rev-vdW-DF2 gives the band of the Si-O stretch of OH bonded to Si (mixed with the bend of OH bonded to Si; motion of the slab's own bonds; the lower in wavenumber of 2 such; 2 modes per cell) at the reacting site before the step B-O-H* + Hf(NMe2)4 → B-O-Hf(NMe2)3* + HNMe2 (earlier: BCl3 binds at O-H and loses Cl as HCl, then H2O replaces the grafted group's Cl with OH, releasing HCl (twice)) on (101) surface of α-cristobalite SiO2 with 4.9 Q³ silanols/nm² (1.6 nm² supercell) (remark: such values missed their lab check in r2SCAN+rVV10) a harmonic wavenumber (intensity-weighted mean) of 922 cm-1.